DFT results

Compound, Case, Functional, Remark, ¹⁷O NMR quadrupolar coupling parameter C_Q [MHz], Quadrupole asymmetry parameter η
amorphous InGaZnO4 of low density (4.75 g/cm³), "O atom (bonded to 3 In at 2.04 to 2.13 Å), defect-free, quenched sample 1", DFT-r2SCAN, such values missed their lab check; a learned potential made the glass, 5.56, 0.84